When a (10-11) film of VB2 (about 8 Å thick, with Ta for the outermost V) is calculated with DFT-HSE06, the work function is 4.27 eV.

We ran DFT-HSE06 on the (11-20) surface plane of Ni₃Si₄ in R-3m, No. 166 (3.6 Å thick) and found that its work function is 4.74 eV.